Calculated properties

According to LAK on r2SCAN geometries, a Ga atom (bonded to 4 O; 3.21 Å from the defect) at interstitial H (charge -1; as a hydroxyl; nearest metals Zn at 2.5 Å, In at 2.5 Å, In at 2.7 Å, Zn at 2.7 Å and Zn at 2.8 Å) in amorphous InGaZnO4 (cooled at 270 K/ps) (remark: such values missed their lab check; a learned potential made the glass; the structure isn't a minimum in HSE06; it may ionize in a larger cell; metals trap two of the electrons, and in HSE06 such forms are almost never as stable as charge +1; includes a lasting rearrangement of the glass) has a quadrupole coupling C_Q of ⁷¹Ga of 19.5 MHz.